Computed values

## Ti$_{2}$Cl$_{3}$I$_{3}$ [Pm, #6]
vdW-DF-cx results
remark: doubtful
density of states within about 0.2 eV of the Fermi energy: 0.467 states/eV per atom

## cubic diamond (C)
PBE results
calculated density: 3.502 g/cm3
mean nearest-neighbour distance: 1.547 Å
unit-cell parameter a: 3.572 Å
average distance from the C site to its 4 nearest neighbors: 1.547 Å
observed: density 3.51 g/cm³ (cubic), a = 3.56 Å (diamond, 298 K)

## Cr$_{2}$NF [R$\bar{3}$m, #166], keeping the Fe$_{2}$NF lattice
PBEsol results
remark: doubtful
density of states within about 0.2 eV of the Fermi energy: 0.954 states/eV per atom
mean Fermi speed: 2.060 10⁵ m/s

## TaW$_{3}$Si$_{8}$ [C2/m, #12], [100] axis strained uniaxially by +3%
LDA results
density of states within about 0.4 eV of the Fermi energy: 0.227 states/eV per atom

## monoclinic CuF$_{2}$, [001] axis strained uniaxially by -1.5%
PBE results
remark: not the ground state; doubtful
total magnetic moment per atom: 0.33 Bohr magnetons per atom

## Ge$_{3}$Si$_{3}$N$_{8}$ [Pm, #6], (010) plane strained biaxially by -0.8%
LDA results
directionally averaged hole effective mass (harmonic mean): 1.120 m_0

## Pb2FeNbO6 [Amm2]
PET-OMat-S (machine-learned potential) results
bulk modulus: 97 GPa

## Ca$_{2}$BiNbO$_{6}$ [Pmm2, #25]
PBEsol results
remark: doubtful
directionally averaged hole effective mass (harmonic mean): 1.172 m_0